First-principles data

Task: estimate the BEEF-vdW result for a (001) slab of TiVO4 in Pmma, orthorhombic (9.4 Å film) (remark: doubtful: it includes the strain energy of another functional's geometry).
Answer: surface formation energy 1.25 J m⁻²

Q: What does SevenNet-l3i5 (machine-learned potential) give for the (101) surface of SrGa6 in P4/nbm (7.2 Å film) (remark: doubtful: the cells may differ in a second way, such as a distortion that only some of them made, so their differences needn't come from the stated change)?
A: The surface formation energy is 0.49 J m⁻².